First-principles data

We ran PBEsol ΔSCF on r2SCAN+rVV10 geometries on a Zr atom (bonded to 4 Cl, and to O of the surface) of intact adsorbed ZrCl4 on TMS-functionalized α-cristobalite SiO2(101) with 2.4 O-TMS and 2.4 OH per nm² (0.61 nm⁻² coverage) (remark: its lab check passed, but had no case like this; one of several forms of this termination; its calibration, in a metal, may not carry over; less sure for a transition metal in a compound) and found that its core-level Zr 3d5/2 binding energy (from the vacuum level of the adsorbate-free surface, calibrated to one measured line) is 187.39 eV.

We ran ωB97M-V/C-PCM//B3LYP-D4 on the attack of aqueous HF on SiH2(GeH3)–H (molecular model of SiGe) with Si–H bond rupture (associative attack at 1 molar etchant, with 3 more water molecules included explicitly) (remark: this method missed its lab check; in ωB97M-V/SMD it lies below a neighboring minimum, so is no barrier from that side) and found that its Gibbs energy of the first transition state relative to the separated reactants (Si-F forms and 2 H transfers, 25 °C) is 81.1 kJ/mol.

We ran transition-state theory with Eckart tunneling on ωB97M-V//ωB97X-D3(BJ) on the gas-phase ligand exchange VCl4 + Al(CH3)3 → V(CH3)Cl3 + Al(CH3)2Cl (remark: not checked against measurements; part of the path wasn't followed, so the barrier may be higher; overstated, as the saddle lies below the reactants) and found that its log10 of the reaction probability per collision (100 °C, high-pressure limit) is -3.8, its log10 of the reaction probability per collision (200 °C, high-pressure limit) is -4.2, its log10 of the reaction probability per collision (300 °C, high-pressure limit) is -4.4 and its log10 of the reaction probability per collision (400 °C, high-pressure limit) is -4.5.

When the aqueous ligand substitution [ZrF5(H2O)]⁻ + F⁻ → [ZrF6]²⁻ + H2O is calculated with DLPNO-CCSD(T)/CBS//B3LYP-D4 plus ωB97M-V/SMD solvation with no outer waters (remark: the same calculation in ωB97M-V/SMD missed its lab check; the method's mean absolute error on like measurements is 9.5 log units), the log10 of the binding constant at 25 °C is 17.2.

When a C atom (bonded to 3 H and C; one of 6 alike) of gaseous tris(acetylacetonato)aluminium (Al(acac)3) (molecule in isolation) is calculated with r2SCAN ΔSCF on r2SCAN+rVV10 geometries (remark: its lab check passed, but lacked some of these elements), the core-level C 1s binding energy (from the vacuum level, calibrated to one measured line) is 290.45 eV, the core-level C 1s binding-energy shift (relative to C bonded to 4 H in gaseous CH4) is -0.39 eV, the initial-state part of the C 1s shift (relative to C bonded to 4 H in gaseous CH4) is 0.41 eV and the final-state (screening) part of the C 1s shift (relative to C bonded to 4 H in gaseous CH4) is -0.80 eV.

When gaseous Sb(SH)2⁻ (singlet, anion of: bis(sulfanyl)antimony) is calculated with ωB97X-D3(BJ), the Hirshfeld charge on the Sb atom is -0.34 e and the Hirshfeld charge on each sulfanyl ligand is -0.33 e.

We ran PBE0-D3(BJ)//ωB97X-D3(BJ) on the gas-phase dissociation RuMe(CO)2 → Ru(CO)2 + CH3 (remark: not checked against measurements) and found that its bond dissociation energy at 0 K is 2.23 eV.

When an isolated Zn⁰–Sr⁰ atom pair (zero of energy at infinitely separated atoms, lowest electronic state obtained) is calculated with scalar-relativistic r2SCAN (remark: not checked against measurements), the interaction energy (2 Å apart) is 4.237 eV, the interaction energy (2.2 Å apart) is 2.428 eV, the interaction energy (2.4 Å apart) is 1.413 eV, the interaction energy (2.6 Å apart) is 0.879 eV, the interaction energy (2.8 Å apart) is 0.458 eV and the interaction energy (3 Å apart) is 0.161 eV.

We ran r2SCAN+rVV10 on Si(100)-(2×1) with one H on each dimer atom and adsorbed PCl3 (coverage 0.85 per nm², reacted: split into PCl2 (on Si) and Cl (on Si), 1 P-Cl bond opened) (remark: not checked against measurements; other products may be lower) and found that its reactive adsorption energy from the gas (negative if exothermic) is -0.98 eV.

When the aqueous oxidation of the Ge-Si bond of Ge(SiH3)(OH)2-SiH3 (a cluster model of SiGe) by H2O2 (1 further explicit water, etchant at 1 mol/L, multistep oxidation) is calculated with PBE0-D3(BJ)/SMD//B3LYP-D4 (remark: this method missed its lab check), the Gibbs energy of the reactant complex relative to the separated reactants (25 °C) is 16.4 kJ/mol, the Gibbs energy of the first transition state relative to the separated reactants (Si-O forms and 2 H transfers, 25 °C) is 83.7 kJ/mol, the Gibbs energy of the first intermediate relative to the separated reactants (with the bond whole, 25 °C) is 89.1 kJ/mol, the Gibbs energy of the second transition state relative to the separated reactants (Ge-Si breaks, 25 °C) is 100.9 kJ/mol, the Gibbs energy of the second intermediate relative to the separated reactants (with the bond broken and nothing in its place, 25 °C) is 46.9 kJ/mol and the Gibbs energy of the third transition state relative to the separated reactants (Ge-O forms, O-O breaks and 2 H transfers, 25 °C) is 82.6 kJ/mol.

We ran r2SCAN + harmonic transition-state theory on a regular Si-O bond near the interface of amorphous ZrO2 on amorphous SiO2 (1.4 Å into the amorphous SiO2 from interface 1, total charge 0, reaction: Si-O + H2 → Si-H + H-O) (remark: one path at one site in one model; the products have a lower arrangement; only H's modes are counted; no tunnelling; not checked against measurements) and found that its kinetic isotope effect on the reverse rate, hydrogen over deuterium (at 125 °C) is 3.3 and its kinetic isotope effect on the reverse rate, hydrogen over deuterium (at 400 °C) is 2.1.

We ran CCSD(T)//ωB97X-D3(BJ) on the ionizing electron–RuCl3(NH2) collision in the gas phase that yields the RuCl3 cation, a neutral NH2 fragment and 2 free electrons (remark: not checked against measurements; some of this molecule's thresholds have a large triples correction) and found that its thermochemical threshold energy at 0 K is 12.05 eV.

When oxygen vacancy near the a-HfO2/a-InGaZnO4 interface (1.0 Å into the amorphous InGaZnO4 from interface 1, total charge +2, reaction: H in the O vacancy + H on a nearby anion → the vacancy + H2) is calculated with r2SCAN (remark: one path at one site in one model; not checked against measurements), the forward barrier is 2.11 eV, the reverse barrier is 0.55 eV and the reaction energy (final less initial state) is 1.56 eV.

When the gas-phase reaction Si(CH3)2(N(CH3)2)2 + Si(OCH3)(OSiH3)3 → Si(CH3)2(OCH3)(N(CH3)2) + Si(OSiH3)3(N(CH3)2) (second reactant: a molecular model of a methoxy group; surface modeled: silica) is calculated with PBE0-D3(BJ)//ωB97X-D3(BJ) (remark: not checked against measurements), the reaction enthalpy at 298 K is -5.6 kJ/mol.

We ran ωB97M-V//PBE0-D3(BJ) on the gas-phase reaction AlH2Br → AlHBr + H (remark: not checked against measurements) and found that its bond dissociation enthalpy at 298 K is 353.1 kJ/mol, its Gibbs energy of reaction at 298 K and 1 bar is 317 kJ/mol, its Gibbs energy of reaction at 500 K and 1 bar is 293 kJ/mol and its Gibbs energy of reaction at 700 K and 1 bar is 267 kJ/mol.

When the reaction Ag* + Cl* + CH4(g) → Ag(CH3)* + HCl(g) at a top Ag atom (originally bonded to 4 Cl) on AgCl(100) (1.81 nm² cell) is calculated with RPBE//r2SCAN+rVV10 (remark: not checked against measurements; includes a rearrangement of the surface; the whole slab distorted, so it may not be the real surface), the reaction energy of the ligand's uptake is 1.57 eV.

When Cd on Al's site in α-Al2O3 (space group R-3c) (in its lowest form at each charge) is calculated with r2SCAN (remark: not checked against measurements), the relaxation volume (charge 0) is 11.2 Å³.

We ran r2SCAN-D4//PBE0-D3(BJ) on the gas-phase reaction Al(CH3CH(CH2)CH3)2I → Al(CH3CH(CH2)CH3)(CH3CHCH2)I + CH3 (remark: not checked against measurements) and found that its reaction enthalpy at 298 K is 282.9 kJ/mol.

We ran HSE06 (partly with r2SCAN force constants) + T-matrix and Boltzmann transport on interstitial H in zinc-blende GaAs (space group F-43m) (charge +1, no free-carrier scattering, 1e20 defects/cm³) (remark: the same calculation in r2SCAN missed its lab check on dopants that give free carriers; the defect's scattering is probably a little low; from a small supercell, whose images affect the defect strongly; rough, as an atom is too loosely held to be harmonic) and found that its mean phonon-defect scattering rate (0.5 THz) is 0.052 ns⁻¹, its mean phonon-defect scattering rate (1 THz) is 1.3 ns⁻¹, its mean phonon-defect scattering rate (1.5 THz) is 24 ns⁻¹, its mean phonon-defect scattering rate (2 THz) is 59 ns⁻¹, its mean phonon-defect scattering rate (3 THz) is 26 ns⁻¹ and its mean phonon-defect scattering rate (4 THz) is 4.8 ns⁻¹.

We ran DD-r2SCAN on interstitial Hf in monoclinic HfO2 (space group P21/c) (net spin 0 μB at charge 0 and 1 μB at charge -1) (remark: a lower electronic state was found; from an extrapolated curve; such barriers missed their lab check, and real ones can be far lower) and found that its classical capture barrier from the configuration-coordinate curves (electron capture at charge 0) is 0.00 eV and its Marcus capture barrier (electron capture at charge 0) is 0.00 eV.

When the gas-phase dissociative ionization e⁻ + Hf(MeCp)(NMe2) → Hf(MeCp) + NMe2⁺ + 2 e⁻ is calculated with ωB97M-V//ωB97X-D3(BJ) (remark: not checked against measurements; a ground state's spin is unsure; spin-contaminated; the ion is taken intact, though it has a lower isomer), the thermochemical threshold energy at 0 K is 12.68 eV.

We ran r2SCAN on Al at the Rh(111)/TiN(111) coincidence interface with Ti-terminated TiN (areal solute density 1/1.00 nm⁻², commensurate 16:13 surface cells, θ = 13.9°, ε(TiN) = -0.4%, -0.4%) (remark: not checked against measurements; an idealized interface, with no sites tried inside the TiN) and found that its segregation energy from a substitutional site in bulk Rh (negative if bound) (most stable site) is 0.02 eV.

We ran r2SCAN on an O atom (bonded to 4 In; 3.88 Å from the defect) (the higher in coupling of 2 such) at interstitial H (charge -1; as a hydroxyl; nearest metals In at 2.6 Å, In at 2.7 Å, In at 2.8 Å, In at 2.9 Å and In at 3.0 Å) in amorphous In2O3 (a-In2O3) (remark: such values missed their lab check; a learned potential made the glass; metals trap two of the electrons, and in HSE06 such forms are almost never as stable as charge +1; includes a lasting rearrangement of the glass) and found that its quadrupole coupling C_Q of ¹⁷O is -2.04 MHz and its field-gradient asymmetry η is 0.62.

We ran ωB97M-V//ωB97X-D3(BJ) on the gas-phase dissociation n-Si4H10⁺ → SiH3SiHSiH2SiH3⁺ + H (parent molecule: tetrasilane) (remark: not checked against measurements) and found that its dissociation energy at 0 K is 1.50 eV.

When Mg_{Si} in beta-Si3N4 (charge -1, spin 1/2, about Cs symmetry, nucleus: N with 3 Si at 1.72 to 1.74 Å, 2.76 Å from the atom with the most spin, mean of 2 alike) is calculated with r2SCAN on HSE06 geometries (remark: in a test radical the isotropic part was over 25% off the all-electron value), the isotropic ¹⁴N hyperfine coupling a is 1.00 MHz and the axial ¹⁴N hyperfine coupling b (A∥ = a + 2b) is 1.40 MHz.

We ran rev-vdW-DF2 on the reaction AlCpI2* → AlCpI* + I* on Al/Sc-terminated Al3Sc(111) (remark: this method puts whole depositions too far uphill) and found that its reaction energy (each species adsorbed separately) is -0.12 eV.

We ran scalar-relativistic CCSD(T) on an isolated Be⁰–In⁰ atom pair (lowest-energy state found, classical scattering from the repulsive branch, as a function of c.m. collision energy) (remark: not checked against measurements) and found that its momentum-transfer cross section (at 100 eV) is 2.42 Å², its momentum-transfer cross section (at 300 eV) is 1.33 Å², its momentum-transfer cross section (at 1000 eV) is 0.579 Å² and its momentum-transfer cross section (at 3000 eV) is 0.241 Å².

We ran transition-state theory on optB88-vdW//r2SCAN+rVV10 on tetrakis(dimethylamido)hafnium adsorbed on a full inhibitor layer of trimethoxy(propyl)silane (bound by Si(nPr)(OMe)3 → SiC5H13O2* + CH2O* + ½ H2; 2.0 per nm²) on bare W(110) (1.48 nm² cell, gas at 10 Pa) (remark: not checked against measurements; the inhibitors move aside, over an unknown barrier; with estimated vibrations) and found that its log10 of the equilibrium fractional coverage by the intact molecule, ignoring reactions (250 °C) is -5.5.

When the gas-phase dissociation HCOOMe⁺ → CH2OCHO + H⁺ (parent molecule: methyl formate) is calculated with ωB97M-V//ωB97X-D3(BJ) (remark: not checked against measurements), the dissociation energy at 0 K is 7.00 eV.

We ran LAK on r2SCAN geometries on an O atom (bonded to 3 Ga; 2.85 Å from the defect) at an O vacancy (charge +2; the missing O was bonded to 3 Ga; nearest metals Ga at 2.0 Å, Ga at 2.1 Å, Ga at 2.7 Å, Ga at 3.0 Å and Ga at 3.0 Å) in amorphous Ga2O3 (a-Ga2O3) (remark: such values missed their lab check; a learned potential made the glass) and found that its quadrupole coupling C_Q of ¹⁷O is 3.73 MHz.

We ran r2SCAN with HSE06 band edges on Se_{N} in wurtzite GaN (best-case growth conditions for incorporation, μ_Se = -1.11 eV and μ_N = -1.03 eV with the elemental standard states as zero) (remark: not converged with the cell's size; not checked against measurements) and found that its formation energy with Fermi level at valence band top (charge +1) is 0.29 eV and its formation energy with Fermi level in mid gap is 1.89 eV.

We ran B3LYP-D4/C-PCM on the first intermediate in the aqueous cleavage of the Si-O bond of Si(NHSiH3)2(OH)-OSiH3 (a cluster model of silicon oxynitride) by water (helped by H3PO4) (3 further explicit waters, etchant at 1 mol/L, associative path; at this point: adduct) and found that its Si-O distance (bond to the leaving group) is 1.648 Å.